Simulation summary

| formula | method | remark | harmonic specific heat at 500 K [kJ/(kg K)] | harmonic specific heat at 600 K [kJ/(kg K)] |
|---|---|---|---|---|
| amorphous Co38Fe38B24 | DFT-r2SCAN | a learned potential made the glass | 0.506 | 0.516 |